Q: What does GAM give for a sheet of CoSb2F12 in P-1 (1 layer)?
A: The EA is 7.4 eV.

Task: estimate the HSE06 hybrid DFT result for Ag1 Au1 Cs2 Te2 (11-20) in P-6m2 (4.7 Å film).
Answer: EA 1.6 eV